| compound | symmetry | case | functional | electron work function [eV] |
|---|---|---|---|---|
| Hf6NiSe2 | P-62m | (10-10) surface, 19.0 Å film | HSE06 | 3.8 |